Computed values

crystal  system  method  remark  ⟨r(Ga–N_lig)⟩ [Å]  mean Ga–O(aqua) distance [Å]  number of H-bonds donated to outer-shell waters  number of HOH···solute hydrogen bonds from the outer waters
[Ga(C2H3N)(H2O)5]3+ in water  octahedral, singlet, ligand bound by 1 N; ligand, in any protonation state: acetonitrile  B3LYP-D4/C-PCM with 12 explicit outer waters  a structure keeps a stray imaginary mode  2.055  2.000  10  2